Zr5Ag2H8 (I4/mmm), (105) surface by GGA-PBEsol => specific surface energy 1.61 J/m^2
Sn2RbGe3 (C2/m, #12) by r²SCAN => mass density 5.44 g/cm3, E_coh per atom 3.20 eV per atom, DOS at the Fermi level 0.216 per eV per atom